(0001) trigonal Al<sub>8</sub>Fe<sub>3</sub>CoN<sub>12</sub> surface (P3m1) by r²SCAN -> E<sub>surf</sub> 1.46 J m-2
(0 1 0) monoclinic MoO<sub>3</sub> surface (Pc) by r²SCAN -> E<sub>surf</sub> 0.35 J m-2
(1 0 0) monoclinic Al<sub>2</sub>Sr<sub>3</sub>P<sub>4</sub> surface (C2/c) by r2SCAN+rVV10 -> E<sub>surf</sub> 0.80 J m-2
(2 0 1) tetragonal Pb<sub>2</sub>Y<sub>2</sub>Ca<sub>4</sub>CO surface (P4/mmm) by r²SCAN -> E<sub>surf</sub> 1.14 J m-2